Simulation summary

When TiCl4 adsorbed on a full inhibitor layer of acetic acid (bound by AcOH + OH* → C2H3O2* + H2O; 3.4 per nm²) on amorphous SiO2 with 4.1 OH per nm² (1.45 nm² cell, gas at 10 Pa) is calculated with transition-state theory on optB88-vdW//r²SCAN+rVV10 (remark: not checked against measurements; one patch of a glass that a learned potential made; the slab has a lower form; with estimated vibrations), the log10 of the equilibrium fractional coverage by the intact molecule, ignoring reactions (250 °C) is -5.1.